Computed values

WMoRuNi (space group Pmm2, orthorhombic), +1.6% uniaxial strain along [010] / r2SCAN / mean atomic volume 14.0 Å³/atom